DFT results

According to DFT-r2SCAN, B1 C1 Li1 (P63/mmc) has a theoretical band gap E_g of 1.1 eV.
At the r2SCAN+rVV10 level, Cl2 Nb1 Se2 (C2/m) shows a m*_DOS,e of 4.40 m_e, an effective electron mass m_n* in the direction of lowest mass of 0.22 m_e, a m*_e along the heaviest axis of 14.9 m_e, an energy separation to the next conduction band at the CBM of 1.03 eV, a density of states effective mass of holes m_dh of 2.85 m_e and a hole effective mass in the lightest direction of 0.76 m_e.
According to DFT-r2SCAN, As1 Nb1 Ti2 (P42/mmc) has an E_form of -0.5 eV per atom.
At the a learned potential, at 300 K with vibrations, on a structure that the potential relaxed and DFT didn't level, Ca1 Pd1 Pr1 Zn3 (Cm) shows a finite-temperature volume V at 300 K (MLIP, vibrations included) of 21.05 Å³/atom.